Simulation summary

Compound & Case & Theory & Remark & Result \\
\hline
amorphous indium gallium zinc oxide with an atomic ratio of In:Ga:Zn = 2:1:1 & In atom (with a share of the trapped electrons; neighbours O at 2.10, 2.14, 2.23 and 2.36 Å; nearest metal In at 2.86 Å; 3.39 Å from the defect) at interstitial H (charge -1; as a hydroxyl; nearest metals Zn at 2.6 Å, Ga at 2.7 Å, In at 2.7 Å, In at 2.7 Å and Zn at 3.1 Å) & r2SCAN & such values missed their lab check, which had only other elements; a learned potential made the glass; it may ionize in a larger cell; metals trap two of the electrons, and in HSE06 such forms are almost never as stable as charge +1 & ¹¹⁵In C_Q -253 MHz; quadrupolar asymmetry 0.35 \\
amorphous indium gallium zinc oxide with an atomic ratio of In:Ga:Zn = 5:1:3 & In atom (bonded to 5 O and 1 H; to 6 O without the defect; 2.24 Å from the defect) at an O vacancy holding one H (charge +1; as H on metal; the missing O was bonded to 3 In and 1 Zn; nearest metals Zn at 1.9 Å, In at 2.1 Å, In at 2.2 Å, In at 2.8 Å and Zn at 3.0 Å) & LAK on r2SCAN geometries & such values missed their lab check, which had only other elements; a learned potential made the glass & ¹¹⁵In C_Q 159 MHz \\
amorphous indium gallium zinc oxide with an atomic ratio of In:Ga:Zn = 4:2:3 & In atom (bonded to 5 O; 3.19 Å from the defect) at an O vacancy with one H 2.8 Å away (charge -1; as H on metal; the missing O was bonded to 3 In; the metals nearest to the vacant site are In at 1.9 Å, In at 2.0 Å, In at 2.5 Å, In at 3.1 Å and In at 3.2 Å) & r2SCAN & such values missed their lab check, which had only other elements; a learned potential made the glass; metals trap two of the electrons, and in HSE06 such forms are almost never as stable as charge +1 & ¹¹⁵In C_Q 86 MHz; quadrupolar asymmetry 0.70 \\
amorphous indium gallium zinc oxide with an atomic ratio of In:Ga:Zn = 4:1:1 & In atom (bonded to 5 O; 2.87 Å from the defect) at an O vacancy holding two H (charge +2; as one H on metal and a hydroxyl; the missing O was bonded to 4 In; nearest metals In at 2.1 Å, In at 2.3 Å, In at 2.5 Å, In at 2.6 Å and Ga at 3.3 Å) & r2SCAN & such values missed their lab check, which had only other elements; a learned potential made the glass & ¹¹⁵In C_Q -255 MHz; quadrupolar asymmetry 0.23 \\
amorphous indium gallium zinc oxide with an atomic ratio of In:Ga:Zn = 10:1:1 & In atom (bonded to 6 O; 2.83 Å from the defect) at an O vacancy holding two H (charge +2; as one H on metal and a hydroxyl; the missing O was bonded to 2 Ga and 1 Zn; nearest metals Ga at 1.8 Å, Zn at 1.9 Å, Ga at 2.8 Å, Ga at 3.2 Å and In at 3.5 Å) & r2SCAN & such values missed their lab check, which had only other elements; a learned potential made the glass & ¹¹⁵In C_Q 270 MHz; quadrupolar asymmetry 0.40 \\
amorphous In-Ga oxide (In:Ga = 2:1) & In atom (with a share of the trapped electrons; neighbours O at 2.15, 2.28, 2.38 and 2.41 Å; nearest metal In at 3.02 Å; 3.02 Å from the defect) at interstitial H (charge -1; as a hydroxyl; nearest metals In at 2.8 Å, In at 2.8 Å, In at 3.0 Å, In at 3.0 Å and In at 3.2 Å) & HSE06 on r2SCAN geometries & such values missed their lab check, which had only other elements; a learned potential made the glass; metals trap two of the electrons, and in HSE06 such forms are almost never as stable as charge +1; includes a lasting rearrangement of the glass & ¹¹⁵In C_Q -374 MHz; quadrupolar asymmetry 0.30 \\
a-InZnO (In:Zn = 1:2) & In atom (bonded to 5 O; 3.20 Å from the defect) at an O vacancy holding one H (charge +1; as H on metal; the missing O was bonded to 5 Zn; nearest metals Zn at 1.9 Å, Zn at 2.0 Å, Zn at 2.1 Å, Zn at 2.4 Å and Zn at 2.5 Å) & LAK on r2SCAN geometries & such values missed their lab check, which had only other elements; a learned potential made the glass & ¹¹⁵In C_Q -162 MHz \\
amorphous indium gallium zinc oxide with an atomic ratio of In:Ga:Zn = 5:1:6 & In atom (bonded to 5 O; to 6 O without the defect; 2.58 Å from the defect) at an O vacancy (charge +2; the missing O was bonded to 2 In and 2 Zn; nearest metals Zn at 2.1 Å, In at 2.2 Å, In at 2.6 Å, Zn at 2.8 Å and Zn at 3.1 Å) & r2SCAN & such values missed their lab check, which had only other elements; a learned potential made the glass & ¹¹⁵In C_Q 232 MHz; quadrupolar asymmetry 0.30 \\
amorphous indium gallium zinc oxide with an atomic ratio of In:Ga:Zn = 3:1:1 & In atom (bonded to 6 O; to 5 O without the defect; 2.68 Å from the defect) at interstitial H (charge -1; as a hydroxyl; nearest metals Zn at 2.4 Å, In at 2.6 Å, Ga at 2.6 Å, In at 2.7 Å and In at 2.9 Å) & LAK on r2SCAN geometries & such values missed their lab check, which had only other elements; a learned potential made the glass; metals trap two of the electrons, and in HSE06 such forms are almost never as stable as charge +1; includes a lasting rearrangement of the glass; the sign means little, as η is near 1 & ¹¹⁵In C_Q -132 MHz \\
amorphous In-Ga-Zn oxide (In:Ga:Zn = 2:1:3) & In atom (bonded to 6 O at 2.10 to 2.30 Å), defect-free, quenched sample 5 & r2SCAN with semicore states & such values missed their lab check, which had only other elements; a learned potential made the glass & ¹¹⁵In C_Q -187 MHz \\
a-InGaZnO$_{4}$ obtained at a quenching rate of 270 K ps⁻¹ & In atom (bonded to 5 O; 3.35 Å from the defect) (the higher in coupling of 2 such) at an O vacancy with one H 4.6 Å away (charge +1; as H on metal; the missing O was bonded to 1 In and 3 Zn; the metals nearest to the vacant site are Zn at 1.9 Å, Zn at 2.3 Å, In at 2.6 Å, Zn at 2.9 Å and Ga at 3.2 Å) & HSE06 on r2SCAN geometries & such values missed their lab check, which had only other elements; a learned potential made the glass; includes a lasting rearrangement of the glass & ¹¹⁵In C_Q 310 MHz \\
amorphous In-Ga-Zn oxide (In:Ga:Zn = 2:3:1) & In atom (bonded to 6 O at 2.14 to 2.23 Å), defect-free, quenched sample 6 & r2SCAN with semicore states & such values missed their lab check, which had only other elements; a learned potential made the glass & ¹¹⁵In C_Q -166 MHz \\